At the harmonic transition-state theory on RPBE//rev-vdW-DF2 level, the reaction Ru(tmm)(CO)3* → Ru(CH2C(CH)CH2)(CO)3* + H* on Ru(10-15) precovered with 11.8 H per nm² (1.69 nm² cell, tmm: trimethylenemethane) (remark: may be too fast, as any rise to the separated fragments isn't counted) shows a log₁₀ of the reaction probability per gas-surface collision at 300 °C, without blocking by the layer of -11.6.